DFT results

Formula & Space group & System & Method & Remark & Result \\
\hline
Ti3Be4Si4 & Immm & - & r²SCAN & - & ΔE_f -0.35 eV/atom \\
ZnAlSbTe & R3m, #160 & - & G₀W₀@r2SCAN & - & G₀W₀ valence-band complexity factor 1.1; hole mass m_h at the G_0W_0 level (min. over directions) 0.29 m0; G0W0 hole effective mass along the heaviest direction 0.81 m0; assured p-type complexity factor calculated with G0W0 1.1; assured DOS mass m_d* for holes from G₀W₀ 0.39 m0 \\
Sc2CoIn & P4/mmm & - & r²SCAN & the magnetic order is undecided & magnetization M 0.25 μB/atom \\
Nb3MoC4 & Pm-3m, #221 & - & r²SCAN & - & crystallographic density D_x 7.96 g/cm³; energy relative to competing phases 92 meV per atom; cohesive energy of the solid 7.35 eV/atom; total DOS at the Fermi energy 0.42 per eV per atom \\
Ga19P7Se13 & Cm, #8 & - & r2SCAN+rVV10 & - & ΔE_f -0.59 eV/atom \\
Mn2Fe2AsSe2 & P21/m, #11 & - & r²SCAN & the magnetic order is undecided & site magnetic moment (max.) 4.37 μB; magnetization 0.00 T; absolute value of the spin polarization at E_F 0.00 %; lowest energy among non-FM spin configurations, referenced to FM -36 meV per magnetic atom \\
GeRuSe & Pmn21, #31 & - & r2SCAN+rVV10 & - & ΔE_f -0.39 eV/atom \\
ordered CsTa0.4Nb0.6O2F2 & Cm, #8 & - & r2SCAN, of the electrons alone, at long wavelengths & - & n_max − n_min 0.308; index of refraction (n) 1.798 \\
ScGe2SbTe6 & R3, #146 & - & r2SCAN+rVV10 & - & shear modulus μ 16 GPa; elastic modulus (E) 39 GPa \\
CuZnS2 & R3m & - & r²SCAN & - & cell volume per atom 18.2 A^3/atom \\
Cu4ZnGa4Al3 & P-43m, #215 & - & r²SCAN & - & principal plasma energy ratio ħω_p,mid/ħω_p,max 1; total solar absorptance of a smooth, flat surface 25 %; visible light transmission (VLT) at 10 nm film thickness 31 %; plasmonic FOM (−Re ε/Im ε) at 633 nm 0.60; spectral reflectance at 633 nm 57 %; reflectivity difference ΔR between polarisations at λ = 633 nm 0 points \\
Zr4BeB3N2 & R3m & - & r²SCAN & - & ΔE_f -1.26 eV/atom \\
ordered Mg0.125Zn0.875Te & F-43m, #216 & - & r2SCAN+rVV10 & - & K_0 50 GPa \\
Ba2AuAs & Cmcm, #63 & - & HSE06 & - & calculated band gap 0.00 eV \\
tetragonal bismuthyl chloride & P4/nmm, #129 & temperature: 300, mass of: Cl, mass: 126.9 & Boltzmann equation in r2SCAN+rVV10, with Cl's mass set to 126.9 & - & average lattice thermal conductivity at room temperature (BTE, r2SCAN) with the atomic mass of one element changed 3.89 W/(m K); largest principal value of the r2SCAN BTE lattice thermal conductivity tensor at room temperature with the mass of one element artificially altered 5.25 W/(m K); lowest directional κ_L at room temperature (r2SCAN, phonon BTE, mass of one element altered) 1.16 W/(m K); ratio of maximum to minimum directional lattice thermal conductivity at room temperature from the Boltzmann transport equation with r2SCAN and an altered atomic mass for one element 4.52; mean phonon thermal conductivity of the isotopically pure crystal at room temperature from the Boltzmann transport equation in r2SCAN, with the mass of one element altered 3.93 W/(m K); mean relative phonon linewidth at room temperature (BTE, r2SCAN, one element's mass changed) 3.00 % \\
MgZnSc3SbS8 & P21/m, #11 & - & HSE06 & - & magnetization M 0.00 μB/atom \\